DFT results

We ran r2SCAN+U on AlV3O6 (space group No. 5) and found that its magnetic polarization J is 0.22 T.
We ran r2SCAN+U on TlUCl4 (space group No. 15) and found that its magnetic polarization J is 0.19 T.
We ran r2SCAN+U on CoRhAsO6 (space group P-31c) and found that its magnetic polarization J is 0.63 T and its DOS spin polarization at EF is -99 %.
We ran r²SCAN on Hf3IrAl3Ge2 (space group No. 189) and found that its magnetic polarization J is 0.054 T and its DOS spin polarization at EF is 6 %.
When Sr3Cu3(PO4)4 (space group No. 14) is calculated with r2SCAN+U, the magnetic polarization J is 0.034 T.
When ZrV2Te6 (space group No. 12) is calculated with r2SCAN+rVV10, the magnetic polarization J is 0.15 T and the DOS spin polarization at EF is 50 %.
When C12H14Cl6N2Pu (space group P-1) is calculated with r2SCAN+rVV10, the magnetic polarization J is 0.10 T.
When Y2Co3Ge5 (space group No. 72) is calculated with r²SCAN, the magnetic polarization J is 0.065 T and the DOS spin polarization at EF is -9 %.